First-principles data

polar orthorhombic hafnia-structured ZrO2(100) with a Sn(100) overlayer
functional: r2SCAN+rVV10 with HSE06 band edges
n-type Schottky barrier: 1.40 eV

film of Ru(10-10) (P6_3/mmc) on AlN(10-10) (P6_3mc), lattice match 2
functional: r2SCAN+rVV10 with HSE06 band edges
remark: this method failed a lab check: a barrier's change between two metals on one substrate
n-type Schottky barrier: 3.10 eV
p-type Schottky barrier: 2.54 eV

a-CaZrO3–GaN interface
functional: r2SCAN with hybrid band edges
remark: a learned potential made the glass; this method failed a lab check: barrier for electrons
CBO (CaZrO3 relative to GaN): 1.67 eV

P63/mcm Hf5Al3N(10-10) on R-3 CaSnF6(01-12)
functional: r2SCAN+rVV10 with HSE06 band edges
remark: this method failed a lab check: a barrier's change between two metals on one substrate
n-type Schottky barrier: 1.94 eV
p-type Schottky barrier: 6.03 eV

K-terminated KMgF3(001) with a Pt(111) overlayer
functional: r2SCAN+rVV10 with HSE06 band edges
n-type Schottky barrier: 6.40 eV

Fm-3m Ag(100) on C2/m Sc2Si2O7(010), fit 4
functional: r2SCAN+rVV10 with HSE06 band edges
remark: this method failed a lab check: a barrier's change between two metals on one substrate
n-type Schottky barrier: 2.44 eV
p-type Schottky barrier: 3.94 eV

Fm-3m TiC(100) on Pnma CaTiO3(001)
functional: r2SCAN+rVV10 with HSE06 band edges
remark: this method failed a lab check: a barrier's change between two metals on one substrate
n-type Schottky barrier: 0.419 eV
p-type Schottky barrier: 3.51 eV

Ru(10-10)–1L ZrS2 interface
functional: r2SCAN+rVV10 with HSE06 band edges
remark: the sheet didn't stay whole; this method failed a lab check: a barrier's change between two contacts, against spectra
n-type Schottky barrier: 0.733 eV
p-type Schottky barrier: 1.25 eV

film of ScPt3(100) (Pm-3m) on Th3N4(0001) (R-3m)
functional: r2SCAN+rVV10 with HSE06 band edges
remark: this method failed a lab check: a barrier's change between two metals on one substrate
n-type Schottky barrier: 1.51 eV
p-type Schottky barrier: 0.727 eV

film of Na(110) (Im-3m) on TlBr(110) (Pm-3m)
functional: r2SCAN+rVV10 with HSE06 band edges
remark: this method failed a lab check: a barrier's change between two metals on one substrate
n-type Schottky barrier: -0.466 eV
p-type Schottky barrier: 2.32 eV

film of TiN(100) (Fm-3m) on SrAu2O4(101) (I4_1/a)
functional: r2SCAN+rVV10 with HSE06 band edges
remark: this method failed a lab check: a barrier's change between two metals on one substrate
n-type Schottky barrier: 1.39 eV
p-type Schottky barrier: 1.74 eV

BaO(110) with a Pt(111) overlayer
functional: r2SCAN+rVV10 with HSE06 band edges
n-type Schottky barrier: 1.45 eV